Simulation summary

formula, symmetry, experiment, functional, result
Ge3SbTe6, P2_1/m, -, r²SCAN+rVV10, heat of formation 0.02 eV atom⁻¹
AgBiBr6Cs2 double perovskite, -, band gap = 1.95 eV (double perovskite), G0W0 from r²SCAN, "onset of fast impact ionization (II) by conduction electrons in one-shot GW 8.4 eV; calculated Eg (G0W0, as used in the ionization rates) 2.63 eV; onset of fast hole impact ionization (II) in one-shot GW 10.6 eV; G0W0 electron lifetime at 15 eV above the CBM 1.31 fs"